First-principles data

* hydroxylated anatase TiO2(001) (4.7 terminal OH nm⁻²), reaction O-H* + O-Ti(C5Me5)(OMe)2* → (O)2Ti(C5Me5)(OMe)* + MeOH (later ligand exchange; following O-H* + Ti(C5Me5)(OMe)3 → O-Ti(C5Me5)(OMe)2* + MeOH; the grafted Ti is bonded to one O of the surface), surface cell area 1.28 nm²: ωB97M-V//r2SCAN+rVV10 (remark: not checked against measurements) energy change of reaction, final state = separated products 0.60 eV, energy of reaction to the separated products, best of the sites examined 0.36 eV, reaction energy with products still adsorbed 0.15 eV, energy of desorption of the gaseous product 0.45 eV
* AlH2_ads + CuCl_ads → AlH2Cl_ads + Cu_ads on mixed Al/Cu-terminated η2-CuAl(001) (b < c < a): rev-vdW-DF2 (remark: this method puts whole depositions too far uphill) ΔE of reaction with adsorbates at infinite separation 0.20 eV